First-principles data

PBEsol ΔSCF on r²SCAN+rVV10 geometries gives a C atom (in a molecule with no bond to the surface; bonded to 3 H and C; one of 2 alike) of intact adsorbed SiMe3(NEt2) on α-cristobalite SiO2 (101) with silanol number αOH = 4.9 nm⁻² (single silanols) (at a coverage of 0.61/nm²) (remark: its lab check passed, but had no case like this) a BE(C 1s) relative to E_vac of the surface prior to adsorption (single-line experimental calibration) of 290.19 eV.

r²SCAN-D4/SMD//B3LYP-D4 gives hydrolytic cleavage of the germanium–oxygen bond of the GeO2 model compound Ge(OH)F2-OGe(OH)3 by H2O in an aqueous medium (associative reaction in pure water with 3 more waters included explicitly, alternative to the lowest route found) (remark: this method missed its lab check) a maximum Gibbs energy rise from the reactants or any minimum to a later transition state at 25 °C of 39.2 kJ/mol.

RPBE predicts that LuNi2Ge2 [I4/mmm, No. 139] (remark: not checked against measurements) has a square of the intraband plasma energy along the a axis of 18.0 eV² and a cc component of the squared intraband plasma frequency, (ħω_p,cc)² of 31.7 eV².

DFT-HSE06 predicts that a platinum dopant on a gallium site in β-Ga2O3 [C2/m, No. 12] (6-fold O-coordinated Ga site, mean distance 2.00 Å, total magnetic moment 1 μB for q = 0 and 0 μB for q = -1) (remark: a lower electronic state was found; the host also self-traps holes; such values missed their lab check) has a PL band width W(0 K) for hole capture by the -1 state of 0.56 eV.